Computed values

| crystal | symmetry | case | experiment | theory | remark | result |
|---|---|---|---|---|---|---|
| BSnN$_2$Cl | I$\bar{4}$m2, #119 | - | - | DFT (PBEsol) | without LO-TO splitting | highest-frequency Γ mode without LO–TO splitting 1628 cm^-1 |
| NiSi2 | Fm-3m | - | - | GFN1-xTB (tight binding) | - | elastic stiffness coefficient c$_{11}$ 94.73 GPa; elastic stiffness coefficient c$_{12}$ 98.84 GPa; elastic stiffness coefficient c$_{44}$ 18.72 GPa |
| Y$_2$Fe$_{17}$C$_3$ | R$\bar{3}$m, #166 | - | - | PET-OMat-S (machine-learned potential) | - | cell volume per atom 12.2 Å³ per atom |
| LiNbO$_3$ (LN) | C2/c, #15 | - | LiNbO3 (R3c): formation enthalpy -1338 kJ/mol | DFT (PBEsol) | - | heat of formation -2.61 eV per atom |
| Sn$_3$GeO$_4$ | Cm, #8 | - | - | r2SCAN+rVV10 | - | m$_e$* 0.35 m_0 |
| cubic gallium antimonide | - | under an applied pressure of 2 GPa | - | PET-OMAD-S (machine-learned potential) | - | cell volume per atom 27.4 Å³ per atom |
| CoFe$_4$ | P$\bar{1}$, #2 | using the CoCu$_4$ cell parameters | - | DFT (PBEsol) | doubtful | magnetization M 1.83 Bohr magnetons per atom |
| K$_2$TaNbO$_6$ | P4/mmm, #123 | under an applied pressure of 8 GPa | - | rev-vdW-DF2 | doubtful | directionally averaged hole effective mass (harmonic mean) 1.489 m_0 |
| ZrRuCo5Ge6 | Cmm2 | -3% biaxial strain in the (010) plane | - | DFT (PBEsol) | - | electronic density of states near the Fermi level (within about 0.4 eV) 0.695 states/eV per atom; ΔE vs. the undeformed cell 33.82 meV per atom; mean in-plane stress (negative in compression) -14.46 GPa |
| Rb$_2$N$_2$O$_3$S$_3$ | Pm, #6 | - | - | revPBE | doubtful | m$_e$* 1.43 m_0 |
| wurtzite aluminum antimonide | - | wurtzite starting geometry | - | DFT (PBEsol) | - | energy difference ΔE vs. the rock salt (B1) structure -148.6 meV per atom |
| Al$_2$TeSe | P3m1, #156 | - | - | MACE-MPA-0+D3(BJ) (machine-learned potential) | - | elastic stiffness coefficient c$_{44}$ 10.73 GPa; Poisson's ratio (Hill) 0.258 |